Simulation summary

Compound  Symmetry  System  Functional  Remark  Result  experimental value
Zr3HfSi4Se4  I4mm  -  PBE  doubtful: it includes the strain energy of another functional's geometry  E_form -1.07 eV/atom  -
Cu2AgCo  C2/m  under biaxial strain of +3% in the (001) plane, other dimensions fixed  LDA  -  net spin moment 0.40 μB/atom  -
ordered Zr0.5Ti0.5Ge  P-6m2  initial structure: P-6m2  PBE  -  D(E) averaged from about 0.2 eV below to about 0.2 eV above EF 0.230 states/eV per atom; average vF 3.706 10⁵ m/s  -
ordered Si0.5Ge0.25Sn0.25  P3m1  4 GPa  r²SCAN  -  lowest optical phonon frequency at Γ (imaginary shown as negative) 52.63 cm-1  -
ordered Si0.5Sn0.5  P63mc  under biaxial strain of +1% in the (0001) plane, other dimensions fixed  optB88-vdW  -  strain energy 2.358 meV atom⁻¹; average in-plane stress (tensile positive) 1.180 GPa  -
Cr2O3  R-3c  +2% biaxial strain in the (10-10) plane  PBEsol  -  largest on-site spin moment 2.534 μB; strain energy 7.372 meV atom⁻¹; average in-plane stress (tensile positive) 6.668 GPa  unstrained Cr2O3 (corundum, R-3c): ordered moment = 2.76 μB (for Cr, extrapolated to 0 K)
B2 AuMg  -  biaxial ε∥ = -1.5%, (111) plane  PBE  without LO-TO splitting  maximum zone-center phonon frequency (no LO-TO splitting) 207 cm-1  -
HfGeSi2O8  P2  -  PBE  -  volume 10.6 A^3/atom  -
ZrTaS3Te  P3m1  fixed TaMoS3Te cell  optB88-vdW  -  theoretical band gap 0.00 eV  -
Ba2TiRuO6  P4/mmm  -  HSE06  -  largest on-site spin moment 1.393 μB  -
MnCoTl3O8  P21/m  -  r²SCAN  -  net spin moment 0.01 μB/atom  -
NbLi3S2Te2  Cmm2  -  PET-OMat-S (machine-learned potential)  -  G_Hill 7.32 GPa; VRH Young's modulus 19.86 GPa  -
InBN2  R3m  5 GPa  optB88-vdW  -  volume 10.4 A^3/atom  -
TiSSe  -  sheet  MS2  -  D(E) averaged from about 0.2 eV below to about 0.2 eV above EF 0.138 states/eV per atom  -
ReSTe  F-43m  -  HSE06  -  theoretical smallest valence-to-conduction band gap at the same k-point 1.126 eV  -
ZrPCl  P3m1  biaxial ε∥ = -1.6%, (0001) plane  GW (G0W0@PBE)  -  theoretical band gap 2.21 eV  -